Task: estimate the r2SCAN result for Nb-doped Σ7 (213̄0)[0001] symmetric tilt grain boundary of hcp Ru (1 solute atom per 0.61 nm²) (remark: not checked against measurements; the host has moments that may be an artifact).
Answer: E(solute at its most stable site on either fracture surface) − E(solute on a substitutional site in bulk Ru) -0.82 eV